Computed values

formula, space group, method, remark, bulk modulus [GPa], experiment
orthorhombic Zr2InB2, Cmmm, PET-MAD-S 1.6 (machine-learned potential), doubtful: it relaxed to a cell whose proportions differ from the given one's by over 8%, 108, -
cubic gallium(III) nitride, -, AFQMC, -, 193, "GaN (hexagonal, P63mc): bulk modulus 193 GPa (isotropic Voigt average from measured single-crystal stiffnesses)"